* α-cristobalite SiO2(101) slab bearing 4.9 single silanols (≡Si-OH) per square nanometer of surface, band of the O-H stretch of hydrogen-bonded OH bonded to Hf and Si (one mode per cell) at the reacting site after the step O-H* + HfCl4 → O-HfCl3* + HCl, 1.6 nm² surface cell: rev-vdW-DF2 (remark: not checked against measurements; the product may have lower forms) infrared intensity per cell for polarization perpendicular to the surface 0.4 km/mol